Calculated properties

strained cells' levels (r2SCAN, without spin-orbit coupling) run on orthorhombic ordered SnTe₀.₅S₀.₅ (space group Pmn2₁), temperature: 900, bands: hse06, carriers: holes, doping: 19 finished: hole deformation potential = 3.3 eV